When tetragonal KPt4CdB2 (space group I-42m) is calculated with r2SCAN meta-GGA, the magnetic moment is 0.00 μ_B/atom.
We ran r2SCAN meta-GGA on rhombohedral CoPdPt2 (space group R-3m) and found that its magnetic moment is 0.76 μ_B/atom.
We ran r2SCAN meta-GGA on LiTa2Se4 (space group Pmma) and found that its magnetic moment is 0.00 μ_B/atom.
When monoclinic RbSr2Mo2O8(OH)·H2O (space group Cm) is calculated with r2SCAN meta-GGA, the magnetic moment is 0.00 μ_B/atom.
When tetragonal CuTaWO6 (space group P-421m) is calculated with HSE06 hybrid DFT, the magnetic moment is 0.00 μ_B/atom.
We ran r2SCAN meta-GGA on tetragonal MgPt2Sn3 (space group P42/mcm) and found that its magnetic moment is 0.00 μ_B/atom.
When Nb2SiP2 (space group Pmmn) is calculated with r2SCAN meta-GGA, the magnetic moment is 0.00 μ_B/atom.
We ran r2SCAN+rVV10 on tetragonal K2Ta3Ru8In2Sn5 (space group P4/mmm) and found that its magnetic moment is 0.00 μ_B/atom.
When tetragonal Ir19Al14Si28 (space group I4/mmm) is calculated with r2SCAN meta-GGA, the magnetic moment is 0.00 μ_B/atom.
When Mn4Ir6Ga3 (space group I4/mmm) is calculated with r2SCAN meta-GGA, the magnetic moment is 0.00 μ_B/atom.
When tetragonal Sr2Fe3CuAs4 (space group P42/mcm) is calculated with r2SCAN meta-GGA (remark: the magnetic order is undecided), the magnetic moment is 0.00 μ_B/atom.
When monoclinic Ga15Sn8IrO40 (space group Pm) is calculated with r2SCANh, the magnetic moment is 0.00 μ_B/atom.
When Mn2FeNi6Ir3 (space group P-3m1) is calculated with r2SCAN meta-GGA, the magnetic moment is 1.18 μ_B/atom.
When monoclinic TiTa5C4 (space group C2/m) is calculated with r2SCAN meta-GGA, the magnetic moment is 0.00 μ_B/atom.
We ran r2SCAN meta-GGA on rhombohedral PbMg3Mo6O16 (space group R-3m) and found that its magnetic moment is 0.00 μ_B/atom.
When monoclinic CuScSi2O6 (space group C2/c) is calculated with HSE06 hybrid DFT, the magnetic moment is 0.00 μ_B/atom.